Calculated properties

At the r²SCAN+rVV10 level, a Cl atom (bonded to Ta) of intact adsorbed TaCl5 on bare Co(0001) surface (coverage 1.19 per nm²) shows a d(Cl–Ta) of 2.36 Å and a perpendicular height above the outermost heavy atom of the adsorbate-free substrate of 4.5 Å.
According to r²SCAN+rVV10, a Cl atom (in Cl4Ta; bonded to Ta) of the adsorbed product of the step TaCl5 → TaCl4* + Cl* on bare Rh(111) surface (coverage 1.01 per nm²) (remark: the product may have lower forms) has a d(Cl–Ta) of 2.31 Å and a perpendicular height above the outermost heavy atom of the adsorbate-free substrate of 3.6 Å.